First-principles data

At the HSE06+D3(BJ) level, C3H6N6O5 [P21/c] (at 3 GPa) shows a calculated band gap of 3.16 eV. According to DD-RSH-CAM, cubic lithium platinum hydride Li2PtH6 [Fm-3m] (uniaxial [110] strain of +2%) has a calculated band gap of 4.61 eV. According to PBEsol+DMFT, cubic yttrium manganese sulfide Y2MnS4 [Fd-3m] has a calculated band gap of 1.79 eV. According to rVV10, CdHgS2 [P21/m] has a calculated band gap of 0.53 eV. According to HSE06+D3, orthorhombic GaB3N2As2 [Pmm2] has a calculated band gap of 0.35 eV. According to LDA, monoclinic ordered Sn0.25Ge0.75Se0.75Te0.25 [Pm] has a calculated band gap of 0.52 eV. At the r2SCAN level, Ca2NbN3 [C2/c] (-3% biaxial strain in the (010) plane, other dimensions held) shows a calculated band gap of 2.43 eV. At the TASK level, rhombohedral indium aluminum phosphide InAl6P7 [R3m] shows a calculated band gap of 1.86 eV. At the HSE12s level, rhombohedral lithium bismuth niobium oxide LiBi2NbO6 [R3] (R3 ordering, 50% unlike pairs) shows a calculated band gap of 3.70 eV. At the HSEsol level, orthorhombic ordered In0.75Al0.25P0.5Sb0.5 [Amm2] shows a calculated band gap of 0.58 eV. According to LDA, Ba2IrZnO6 [Fm-3m] (remark: doubtful: the cells may be in different spin or electronic states, so their differences needn't come from the stated change) has a calculated band gap of 0.00 eV. At the LAK level, rhombohedral LiBaSr3B3N6 [R-3m] shows a calculated band gap of 2.99 eV.